First-principles data

Within SevenNet-0 (machine-learned potential), ordered Na0.5Rb0.5BiO2 [C2] is found to have a shear modulus (Hill average) of 10.16 GPa, a Young's modulus (Hill average) of 24.93 GPa, a Poisson's ratio (Hill average) of 0.227, a longitudinal speed of sound in a polycrystal of 2.278 km/s, a transverse speed of sound in a polycrystal of 1.354 km/s and an elastic Debye temperature of 159.0 K.